1. EuSb2O4Br (P4/mmm): the free ion's multiplets free f ion's effective moment at 300 K 3.1 μB
2. IrNi3Eu2 (P63/mmc): the free ion's multiplets free f ion's effective moment at 300 K 3.1 μB
3. europium(III) hydroxide (P21/m): the free ion's multiplets free f ion's effective moment at 300 K 3.1 μB
4. SmLaSb (I4/mmm): the free ion's multiplets free f ion's effective moment at 300 K 1.6 μB